r²SCAN+rVV10 gives polar orthorhombic (Pca21) HfO2 with Ti on 12.5% of the cation sites ((111) film at -2% biaxial strain, one quasi-random Hf28Ti4O64 cell, uniform polarization reversal with oxygen crossing the cation planes, through Pbcm) (remark: not checked against measurements) a switching barrier Eb of 117.6 meV per formula unit, a relative energy of the reversed state (initial state = 0, dopants not redistributed) of -3.9 meV per formula unit, a Psp (half the switching charge along c) of 66.6 μC cm⁻² and an out-of-plane Ps of 39.7 μC cm⁻².
r²SCAN+rVV10 gives wurtzite AlN with Mg on 8.33% of the cation sites and Si on 8.33% of the cation sites ((0001) film at -3% biaxial strain, one quasi-random Al40Mg4Si4N48 cell, lowest unconstrained path found for polarization reversal in 48 formula units) (remark: not checked against measurements) a switching barrier Eb of 92.8 meV per formula unit.
r2SCAN predicts that wurtzite GaN with Cr on 4.17% of the cation sites (stress-free, one quasi-random Ga46Cr2N48 cell, lowest unconstrained path found for polarization reversal in 48 formula units) (remark: not checked against measurements) has a switching barrier Eb of 106.2 meV per formula unit.
LDA gives polar orthorhombic (Pca21) Hf0.5Zr0.5O2 with Ca on 6.25% of the cation sites and compensating vacancies on 3.12% of the O sites ((001) film at +2% biaxial strain, one quasi-random Hf15Zr15Ca2O62 cell, lowest unconstrained path found for polarization reversal in 32 formula units) (remark: not checked against measurements; its saddle is one of uniform reversal) a switching barrier Eb of 38.4 meV per formula unit.
PBEsol gives wurtzite Al0.75Sc0.25N with Ca on 8.33% of the cation sites and Hf on 8.33% of the cation sites (stress-free, one quasi-random Al28Sc12Hf4Ca4N48 cell, uniform polarization reversal through the layered hexagonal structure) (remark: not checked against measurements) a switching barrier Eb of 49.2 meV per formula unit, a relative energy of the reversed state (initial state = 0, dopants not redistributed) of 9.1 meV per formula unit and a Psp (half the switching charge along c) of 99.0 μC cm⁻².
r2SCAN gives Ba-doped polar orthorhombic Hf0.5Zr0.5O2 (Pca2₁) with Ba on 3.12% of cation sites and charge-compensating vacancies on 1.56% of O sites ((111)-oriented film at +1% epitaxial strain, biaxial, one Zr16Hf15BaO63 special quasirandom structure, uniform switching in which polar layers become spacers and vice versa) (remark: not checked against measurements; the band's highest image may be no saddle; another path to the same state is lower) a switching barrier Eb of 60.9 meV per formula unit.
LDA gives HfO2:(La,H) in the polar Pca2₁ phase, 3.12% cation-site La and 1.56% anion-site H (zero pressure, single Hf31LaO63H SQS realization, uniform (no nucleation or domain walls) switching through the tetragonal phase) (remark: not checked against measurements) a switching barrier Eb of 77.4 meV per formula unit, a relative energy of the reversed state (initial state = 0, dopants not redistributed) of 13.3 meV per formula unit and a Psp (half the switching charge along c) of 54.1 μC cm⁻².
r2SCAN predicts that wurtzite ZnO with Li on 8.33% of the cation sites and Y on 8.33% of the cation sites (stress-free, one quasi-random Zn40Li4Y4O48 cell, lowest unconstrained path found for polarization reversal in 48 formula units) (remark: not checked against measurements) has a switching barrier Eb of 42.3 meV per formula unit.
LDA gives polar orthorhombic (Pca21) ZrO2 with Sr on 6.25% of the cation sites and compensating vacancies on 3.12% of the O sites ((111) film at 0% biaxial strain, one quasi-random Zr30Sr2O62 cell, uniform polarization reversal with oxygen crossing the cation planes, through Pbcm) (remark: not checked against measurements) a switching barrier Eb of 123.2 meV per formula unit, a relative energy of the reversed state (initial state = 0, dopants not redistributed) of 0.0 meV per formula unit and a Psp (half the switching charge along c) of 62.7 μC cm⁻².
PBEsol predicts that AlN (wurtzite), Li content 4.17% and P content 4.17% of cation sites (stress-free, one Al44Li2P2N48 SQS, homogeneous ferroelectric reversal along the path through the layered-hexagonal nonpolar reference) (remark: not checked against measurements) has a switching barrier Eb of 190.5 meV per formula unit, a relative energy of the reversed state (initial state = 0, dopants not redistributed) of 3.5 meV per formula unit and a Psp (half the switching charge along c) of 134.7 μC cm⁻².
r²SCAN+rVV10 gives Er-doped polar orthorhombic ZrO2 (Pca2₁) with Er on 6.25% of cation sites and charge-compensating vacancies on 1.56% of O sites ((001)-oriented film at -2% epitaxial strain, biaxial, one Zr30Er2O63 special quasirandom structure, uniform switching in which polar layers become spacers and vice versa) (remark: not checked against measurements) a switching barrier Eb of 37.2 meV per formula unit, a relative energy of the reversed state (initial state = 0, dopants not redistributed) of 20.9 meV per formula unit and a Psp (half the switching charge along c) of 53.6 μC cm⁻².
r2SCAN predicts that Sc-doped polar orthorhombic HfO2 (Pca2₁) with Sc on 12.5% of cation sites and charge-compensating vacancies on 3.12% of O sites ((111) film under -2% biaxial strain, one quasirandom Hf28Sc4O62 supercell, lowest of the unconstrained polarization-reversal paths found, 32 f.u. reversed) (remark: not checked against measurements) has a switching barrier Eb of 33.6 meV per formula unit.
r2SCAN gives GaN (wurtzite), Mg content 8.33% and Si content 8.33% of cation sites (film orientation (0001), biaxial strain -2%, one Ga40Mg4Si4N48 SQS, switching path: uniform, via layered hexagonal) (remark: not checked against measurements) a switching barrier Eb of 638.8 meV per formula unit, a relative energy of the reversed state (initial state = 0, dopants not redistributed) of 2.2 meV per formula unit and a Psp (half the switching charge along c) of 142.6 μC cm⁻².
LDA gives polar orthorhombic (Pca21) ZrO2 with uncompensated vacancies on 3.12% of the O sites ((111) film at -2% biaxial strain, Zr32O62 cell, lowest unconstrained path found for polarization reversal in 32 formula units) (remark: not checked against measurements; the path passes a structure below both polar states; a path that begins at a vacancy wasn't tried) a switching barrier Eb of 20.0 meV per formula unit.
HSE06 on r²SCAN+rVV10 geometries predicts that Hf0.5Zr0.5O2 in the polar orthorhombic Pca2_1 structure with N substituted on 1.56% and F on 1.56% of the anion sites (zero pressure, single Hf16Zr16O62NF SQS realization, uniform (no nucleation or domain walls) switching via Pbcm with through-plane O displacement past the cations) (remark: not checked against measurements) has a switching barrier Eb of 176.7 meV per formula unit.
HSE06 on r²SCAN+rVV10 geometries gives In-doped polar orthorhombic HfO2 (Pca2₁) with In on 6.25% of cation sites and charge-compensating vacancies on 1.56% of O sites (film orientation (001), biaxial strain +2%, one Hf30In2O63 SQS, switching path: uniform, via Pbcm, oxygen through the cation planes) (remark: not checked against measurements) a switching barrier Eb of 214.1 meV per formula unit.
r²SCAN+rVV10 gives polar orthorhombic (Pca21) HfO2 with Ho on 6.25% of the cation sites and compensating vacancies on 1.56% of the O sites (stress-free, one quasi-random Hf30Ho2O63 cell, uniform polarization reversal with oxygen crossing the cation planes, through Pbcm) (remark: not checked against measurements) a switching barrier Eb of 163.8 meV per formula unit, a relative energy of the reversed state (initial state = 0, dopants not redistributed) of 3.1 meV per formula unit and a Psp (half the switching charge along c) of 67.3 μC cm⁻².
LDA gives Be-doped polar orthorhombic ZrO2 (Pca2₁) with Be on 3.12% of cation sites and charge-compensating vacancies on 1.56% of O sites ((001) epitaxial film, biaxial strain of 0%, alloy modelled by one Zr31BeO63 SQS, spatially uniform switching via a tetragonal structure) (remark: not checked against measurements) a switching barrier Eb of 19.5 meV per formula unit, a relative energy of the reversed state (initial state = 0, dopants not redistributed) of 4.1 meV per formula unit and a Psp (half the switching charge along c) of 51.1 μC cm⁻².
PBEsol gives Si/Sn co-substituted Pca2₁ HfO2 (Si on 3.12% of cation sites, Sn on 3.12% of cation sites) (zero external stress, one special quasi-random Hf30SiSnO64 cell, domain-wall-free switching with interchange of the spacer and polar layers) (remark: not checked against measurements; another path to the same state is lower) a switching barrier Eb of 53.1 meV per formula unit.
LDA predicts that GaN (wurtzite), Zn content 4.17% and Sn content 4.17% of cation sites (0 GPa, one Ga44Zn2Sn2N48 quasirandom supercell, lowest of the unconstrained ferroelectric switching paths found, 48 formula units) (remark: not checked against measurements) has a switching barrier Eb of 115.9 meV per formula unit.
HSE06 on r²SCAN+rVV10 geometries predicts that GaN (wurtzite), Be content 16.7% and Hf content 16.7% of cation sites (0 GPa, one Ga32Be8Hf8N48 quasirandom supercell, lowest of the unconstrained ferroelectric switching paths found, 48 formula units) (remark: not checked against measurements) has a switching barrier Eb of 63.3 meV per formula unit.
r²SCAN+rVV10 gives nitrogen-doped polar orthorhombic ZrO2 (space group Pca2_1), N on 3.12% of anion sites, compensating V_O on 1.56% of O sites ((111) film strained -2% biaxially, Zr32O61N2 model cell, polarization reversed uniformly by way of the tetragonal structure) (remark: not checked against measurements) a switching barrier Eb of 29.8 meV per formula unit, a relative energy of the reversed state (initial state = 0, dopants not redistributed) of 17.6 meV per formula unit, a Psp (half the switching charge along c) of 51.6 μC cm⁻² and an out-of-plane Ps of 30.8 μC cm⁻².
PBEsol predicts that polar orthorhombic (Pca21) ZrO2 with Nd on 6.25% of the cation sites and compensating vacancies on 1.56% of the O sites ((111) film at 0% biaxial strain, one quasi-random Zr30Nd2O63 cell, uniform polarization reversal through the tetragonal structure) (remark: not checked against measurements) has a switching barrier Eb of 37.8 meV per formula unit, a relative energy of the reversed state (initial state = 0, dopants not redistributed) of 26.9 meV per formula unit and a Psp (half the switching charge along c) of 47.7 μC cm⁻².
r2SCAN predicts that AlN (wurtzite), Ca content 16.7% and Ti content 16.7% of cation sites ((0001) film under +3% biaxial strain, one quasirandom Al32Ca8Ti8N48 supercell, lowest of the unconstrained polarization-reversal paths found, 48 f.u. reversed) (remark: not checked against measurements) has a switching barrier Eb of 38.0 meV per formula unit.